| compound | case | method | remark | result |
|---|---|---|---|---|
| amorphous SiO$_2$ with a free OH density of 1.4 nm⁻² | etch step (*O)3SiF + HF(g) + H2O(g) → (*O)2SiF2 + *OH + H2O(g) (HF breaking the Si-O back bond, with H2O as the proton's relay), site: Si, initial bonds: F 1.58 Å, O 1.62 Å, O 1.64 Å, O 1.66 Å, bond broken: 1.66 Å, cell area: 1.45 nm² | r2SCAN+rVV10 | this method missed its lab check on barriers; a lower adsorbed state, with the proton already passed, may exist; one patch of a glass that a learned potential made; one site of one small amorphous model; the surface is metastable, as it has a lower form | activation barrier (from the adsorbed state) 0.38 eV |
| Si(001)-2x1:H | reaction H* + H* → H2(g) (recombinative desorption) with one atom from each of two neighbouring top atoms that aren't dimerised (GeH-H and GeH-H), 2.36 nm² surface cell | HSE06-D3(BJ)//r2SCAN+rVV10 | r2SCAN+rVV10 missed its lab check on barriers; a lower path may exist | activation barrier 2.17 eV; reverse barrier (from the adsorbed products) 2.26 eV |